Simulation summary

wurtzite CSi by GGA-PBEsol -> calculated band gap 2.12 eV [experimental value: band gap = 3.2 eV (2H)]
AlGaInSb3 (space group Imm2, #44), (010) surface plane, slab thickness = 8.9 Å by HSE06@PBE -> calculated band gap 1.14 eV
Al5AsP3Sb (space group P1, #1) by r²SCAN -> calculated band gap 1.68 eV
BN, two-dimensional (2D) nanosheet by TPSS -> calculated band gap 4.81 eV
SrCaMo2O8 (space group I-4) by HSE06@PBE -> calculated band gap 5.37 eV
Sn2Zr (space group Fddd, #70) by LDA -> calculated band gap 0.00 eV
AlGa3SbAs3 (space group R3m) by GGA-PBEsol -> calculated band gap 0.23 eV
cubic CdS (space group F-43m, #216), (110) surface plane, slab thickness = 4.2 Å by PBE0@PBE -> calculated band gap 3.77 eV [experimental value: bulk CdS (sphalerite, F-43m): band gap = 2.4 eV]
Si2Ta, (0001) surface slab, t ≈ 9 Å, outermost Ta atoms replaced with Mo by r²SCAN -> calculated band gap 0.00 eV
B2FeTi (space group Pmn21, #31), (100) surface plane, slab thickness = 9.1 Å by AM05 (remark: not the ground state) -> calculated band gap 0.00 eV
GeSi5 (space group Imm2, #44), (100) surface plane, 7.8 Å slab, dangling bonds saturated with H by HSE06@PBE -> calculated band gap 1.90 eV
Si3AsP2, sheet by GGA-PBE -> calculated band gap 1.72 eV